First-principles data

formula; symmetry; case; functional; remark; result
Hf2RuPd intermetallic; Fm-3m; -; r2SCAN; doubtful: two programs disagree under PBEsol; electron-phonon coupling constant λ 0.674
Ta3CN2; Amm2; -; PBEsol; -; "electron-phonon coupling constant λ 0.324; electron mean free path at 300 K 9.196 nm"
ordered Hf0.5Ti0.5Nb3; Cmmm; -; PBEsol; doubtful; "electron-phonon coupling constant λ 1.884; electron mean free path at 300 K 1.251 nm"
VRu3 intermetallic; Pm-3m; -; PBEsol; -; "electron-phonon coupling constant λ 0.915; electron mean free path at 300 K 3.869 nm"
ordered Al0.5Ga0.5Pd; Cmcm; on the lattice of MgPd2Ga; r2SCAN; -; "electron-phonon coupling constant λ 0.945; electron mean free path at 300 K 4.617 nm"
lithium silver germanide LiAg2Ge; Fm-3m; -; PBEsol; -; "electron-phonon coupling constant λ 0.435; electron mean free path at 300 K 10.51 nm"
Ru2Pt intermetallic; C2/c; -; PBEsol; -; "electron-phonon coupling constant λ 0.497; electron mean free path at 300 K 4.469 nm"
Zr2NbTaN4; Pmm2; -; r2SCAN; -; "electron-phonon coupling constant λ 0.621; electron mean free path at 300 K 3.875 nm"
CaAgZnAl2 intermetallic; Imm2; on the lattice of SrAgZnAl2; PBEsol; -; "electron-phonon coupling constant λ 0.527; electron mean free path at 300 K 6.952 nm"
WMoRu5Rh; Amm2; -; r2SCAN; -; "electron-phonon coupling constant λ 0.388; electron mean free path at 300 K 7.351 nm"
Sc2AgZn intermetallic; Cmcm; -; r2SCAN; -; "electron-phonon coupling constant λ 0.454; electron mean free path at 300 K 4.181 nm"
MoTaAsP; Imm2; on the lattice of TaNbAsP; r2SCAN; -; "electron-phonon coupling constant λ 0.323; electron mean free path at 300 K 7.558 nm"
ordered Mg0.5Zn0.5Rh; Fm-3m; -; r2SCAN; -; "electron-phonon coupling constant λ 0.240; electron mean free path at 300 K 13.69 nm"
LaAl3 intermetallic; Pmmn; -; r2SCAN; -; "electron-phonon coupling constant λ 0.366; electron mean free path at 300 K 8.883 nm"
WCu; P-1; -; PBEsol; -; "electron-phonon coupling constant λ 0.491; electron mean free path at 300 K 5.191 nm"
infinite-layer CuSrO2; P4/mmm; +1.2% uniaxial strain along [110]; r2SCAN; -; "electron-phonon coupling constant λ 0.158; electron mean free path at 300 K 18.53 nm"